Calculated properties

murdochite-type PbCu$_6$O$_8$, element: Cu by PBEsol+U+V => mean U by linear response 9.68 eV, mean V to the ligands by linear response 1.13 eV, d share of the valence-band top by PBEsol+U+V 14 %